Simulation summary

We ran r2SCAN meta-GGA on a Ga dangling bond (backed by three N) with added F near the interface of Al2SiO5 on GaN(0001) (depth 0.8 Å in the GaN, Ga-polar (0001) face against Al2SiO5, interface 1) (remark: one site in one model; the site was built around H, so may be tight; a lower structure may be missing; the passivant also bonds to other atoms; not checked against measurements) and found that its dissociation energy for release of a free F atom, defect charge q = 0 in both initial and final states is 5.56 eV, its binding energy (BE) relative to gas-phase atomic F (E_F − E_VBM = 0 in GaN, positive means bound) is 3.32 eV, its F binding energy E_b (free-atom reference, positive if bound, E_F at GaN midgap) is 4.50 eV and its binding energy relative to an isolated F atom with the Fermi level at the conduction band minimum of GaN (positive = bound) is 5.56 eV.

We ran r2SCAN meta-GGA on O-site N with added F close to the a-Al2O3/a-InGaZnO4 interface (a-InGaZnO4 side of interface 1, d = 6.5 Å) (remark: one site in one model; not checked against measurements) and found that its dissociation energy for release of a free F atom, defect charge q = -1 in both initial and final states is 2.88 eV and its binding energy of F relative to a free F atom (positive if bound), Fermi level at the CBM of amorphous InGaZnO4 is 3.32 eV.

We ran HSE06 hybrid DFT on a C dangling bond (backed by three Si) with added F near the interface of nitrided SiO2 on the polar faces of 4H-SiC (1.0 Å into the 4H-SiC from interface 2, the C face, (000-1), of 4H-SiC against nitrided SiO2) (remark: one site in one model; the site was built around H, so may be tight; a lower structure may be missing; not checked against measurements) and found that its dissociation energy for release of a free F atom, defect charge q = 0 in both initial and final states is 3.57 eV, its energy required to remove the bound F as a free atom when the Fermi level lies at the 4H-SiC valence band maximum (VBM) is 3.57 eV, its energy gain on capture of a neutral F atom from vacuum (Fermi level at the centre of the 4H-SiC gap, positive if exothermic) is 3.57 eV and its E_b vs. free F atom (E_F = E_c of 4H-SiC, > 0 if bound) is 2.15 eV.

We ran HISS on a threefold-coordinated Ge defect (bonded to three Ge) to which F is added, near the interface of Al2O3 on (001)-oriented Ge (0.5 Å above the lower Ge(001)/Al2O3 interface, in the Ge, interface 2) (remark: one site in one model; the site was built around H, so may be tight; a lower structure may be missing; the defect moves or rebonds away from this site; not checked against measurements) and found that its dissociation energy for release of a free F atom, defect charge q = 0 in both initial and final states is 4.22 eV, its energy required to remove F as a free atom with E_F at the top of the Ge valence band is 4.22 eV, its F binding energy with respect to the isolated atom, Fermi energy at the centre of the Ge band gap (positive if binding is favourable) is 4.12 eV and its binding energy referenced to a single F atom in vacuum (n-type limit with E_F at the Ge CBM, positive for exothermic binding) is 3.65 eV.

We ran r2SCAN meta-GGA on an O vacancy with added F near the interface of amorphous HfO2 on amorphous InGaZn4O7 (5.4 Å into the amorphous HfO2 from interface 1) (remark: one site in one model; the defect moves or rebonds away from this site; a lower structure may be missing; not checked against measurements) and found that its energy gain on capture of a free F atom (positive if bound), Fermi level at the a-InGaZn4O7 valence band maximum is 2.74 eV, its binding energy with respect to atomic F (positive = exothermic binding) at E_F = E_V + E_g/2 of amorphous InGaZn4O7 is 3.40 eV and its binding energy of F relative to a free F atom (positive if bound), Fermi level at the CBM of amorphous InGaZn4O7 is 4.06 eV.

We ran HISS on near-interfacial V_O defect with one F atom added, a-HfO2 on a-In3GaZn2O8 (a-In3GaZn2O8 side of interface 1, d = 6.4 Å) (remark: one site in one model; not checked against measurements) and found that its dissociation energy for release of a free F atom, defect charge q = +1 in both initial and final states is 6.12 eV.

We ran HSE06 hybrid DFT on a Si dangling bond (backed by three Si, a model of the Pb1 centre) with added F near the interface of nitrided SiO2 layer on Si(001) (distance from interface 2 into the Si: 0.6 Å) (remark: one site in one model; the site was built around H, so may be tight; a lower structure may be missing; not checked against measurements) and found that its dissociation energy for release of a free F atom, defect charge q = 0 in both initial and final states is 5.69 eV, its energy required to remove F as a free atom with E_F at the top of the Si valence band is 5.69 eV, its F binding energy with respect to the isolated atom, Fermi energy at the centre of the Si band gap (positive if binding is favourable) is 5.69 eV and its binding energy referenced to a single F atom in vacuum (n-type limit with E_F at the Si CBM, positive for exothermic binding) is 5.44 eV.

When an N vacancy with added F near the interface of Al2O3 on GaN(0001) (depth 1.5 Å in the GaN, Ga-polar (0001) face against Al2O3, interface 1) is calculated with r2SCAN meta-GGA (remark: one site in one model; the defect moves or rebonds away from this site; includes a wider rearrangement of the stack; not checked against measurements), the dissociation energy for release of a free F atom, defect charge q = +2 in both initial and final states is 4.77 eV, the dissociation energy for release of a free F atom, defect charge q = +1 in both initial and final states is 3.19 eV, the binding energy (BE) relative to gas-phase atomic F (E_F − E_VBM = 0 in GaN, positive means bound) is 3.43 eV, the F binding energy E_b (free-atom reference, positive if bound, E_F at GaN midgap) is 3.99 eV and the binding energy relative to an isolated F atom with the Fermi level at the conduction band minimum of GaN (positive = bound) is 4.30 eV.

When a Ga dangling bond (backed by three N) with added F near the interface of SiO2 on the polar faces of Al0.25Ga0.75N (0.5 Å into Al0.25Ga0.75N from its metal-face (0001) plane, which forms interface 1 with SiO2) is calculated with HISS (remark: one site in one model; the site was built around H, so may be tight; a lower structure may be missing; the passivant doesn't stay bonded at the defect; the defect moves or rebonds away from this site; not checked against measurements), the dissociation energy for release of a free F atom, defect charge q = 0 in both initial and final states is 6.39 eV, the dissociation energy for release of a free F atom, defect charge q = -1 in both initial and final states is 6.40 eV, the binding energy (BE) relative to gas-phase atomic F (E_F − E_VBM = 0 in Al0.25Ga0.75N, positive means bound) is 2.77 eV, the F binding energy E_b (free-atom reference, positive if bound, E_F at Al0.25Ga0.75N midgap) is 5.07 eV and the binding energy relative to an isolated F atom with the Fermi level at the conduction band minimum of Al0.25Ga0.75N (positive = bound) is 6.40 eV.

When O vacancy with added F near the amorphous SiO2/amorphous InGaZnO4 interface (model 2) (a-InGaZnO4 side of interface 2, d = 6.4 Å) is calculated with r2SCAN meta-GGA (remark: one site in one model; includes a wider rearrangement of the stack; a lower structure may be missing; not checked against measurements), the energy gain on capture of a free F atom (positive if bound), Fermi level at the a-InGaZnO4 valence band maximum is 3.11 eV, the binding energy with respect to atomic F (positive = exothermic binding) at E_F = E_V + E_g/2 of amorphous InGaZnO4 is 3.86 eV and the binding energy of F relative to a free F atom (positive if bound), Fermi level at the CBM of amorphous InGaZnO4 is 4.62 eV.

When an O vacancy with added F near the interface of amorphous HfO2 on amorphous InGa3Zn2O8 (0.7 Å into the amorphous InGa3Zn2O8 from interface 1) is calculated with HISS (remark: one site in one model; not checked against measurements), the binding energy of F relative to a free F atom (positive if bound), Fermi level at the CBM of amorphous InGa3Zn2O8 is 4.74 eV.

When near-interfacial V_O defect with one F atom added, a-HfO2 on a-InGaZnO4 (a-HfO2 side of interface 1, d = 0.0 Å) is calculated with HISS (remark: one site in one model; includes a wider rearrangement of the stack; not checked against measurements), the dissociation energy for release of a free F atom, defect charge q = +1 in both initial and final states is 6.19 eV.

We ran r2SCAN meta-GGA on near-interfacial V_O defect with one F atom added, a-Al2O3 on a-InGaZn4O7 (a-Al2O3 side of interface 1, d = 0.1 Å) (remark: one site in one model; not checked against measurements) and found that its dissociation energy for release of a free F atom, defect charge q = +1 in both initial and final states is 6.75 eV.

We ran HSE06 hybrid DFT on a Si dangling bond (backed by three Si, a model of the Pb1 centre) with added F near the interface of Si4O5N2 on Si(001) (1.1 Å into the Si from interface 2) (remark: one site in one model; the site was built around H, so may be tight; a lower structure may be missing; not checked against measurements) and found that its dissociation energy for release of a free F atom, defect charge q = 0 in both initial and final states is 5.31 eV, its energy required to remove F as a free atom with E_F at the top of the Si valence band is 5.18 eV, its F binding energy with respect to the isolated atom, Fermi energy at the centre of the Si band gap (positive if binding is favourable) is 5.31 eV and its binding energy referenced to a single F atom in vacuum (n-type limit with E_F at the Si CBM, positive for exothermic binding) is 5.31 eV.

When near-interfacial V_O defect with one F atom added, a-Al2O3 on a-SiO2 (a-Al2O3 side of interface 1, d = 0.6 Å) is calculated with HSE06 hybrid DFT (remark: one site in one model; includes a wider rearrangement of the stack; not checked against measurements), the binding energy of F relative to a free F atom (positive if bound), Fermi level at the CBM of amorphous Al2O3 is 5.67 eV.

When the fluorine-decorated oxygen vacancy close to the a-Al2O3/bixbyite-In2O3(001) interface (a-Al2O3 side of interface 1, d = 1.2 Å) is calculated with HSE06 hybrid DFT (remark: one site in one model; a lower structure may be missing; not checked against measurements), the F binding energy (relative to the isolated atom, positive means bound) with the electron chemical potential at the VBM of In2O3 (bixbyite) is 2.87 eV, the F binding energy E_b (free-atom reference, positive if bound, E_F at bixbyite In2O3 midgap) is 4.17 eV and the F binding energy relative to the gas-phase atom (positive when bound, electron chemical potential at the CBM of bixbyite In2O3) is 5.47 eV.